Simulation summary

Formula & Space group & Method & Result \\
\hline
orthorhombic ZrHfSe$_{2}$ & Pmma & r2SCAN+rVV10 & ρ 8.96 g cm⁻³; signed distance to the hull of all other phases (positive above) 282 meV/atom; crystal binding energy relative to isolated atoms 5.72 eV atom⁻¹; density of states at the Fermi energy 0.17 per eV per atom \\
triclinic SnGaAg$_{3}$O$_{5}$ & P-1 & r2SCAN+rVV10 & ρ 7.41 g cm⁻³; signed distance to the hull of all other phases (positive above) 31 meV/atom; crystal binding energy relative to isolated atoms 4.21 eV atom⁻¹ \\
AgGaNb2S5 & Pca21 & r2SCAN+rVV10 & net spin moment 0.00 Bohr magnetons per atom \\
monoclinic InTlCs$_{2}$S$_{4}$ & C2 & HSE06 & heat of formation -0.88 eV atom⁻¹ \\